F1 N1 Sr2 (0 0 1) surface (Fd-3m), 7.9 Å thick film by r²SCAN+D4 -> surface energy 0.61 J/m2